Computed values

Crystal; Space group; Method; a-axis lattice constant [Å]; Cell length c [Å]; Calculated density [g cm⁻³]; Mean nearest-neighbour (NN) spacing [Å]
SrAuO2; R-3m; r2SCAN meta-GGA; 3.914; 17.98; 6.609; 2.062